{"formula": "PtPS", "sg": "P213", "xc": "rev-vdW-DF2", "electronic DOS in a window of about ±0.4 eV centered on the Fermi energy [states/eV per atom]": 0.489}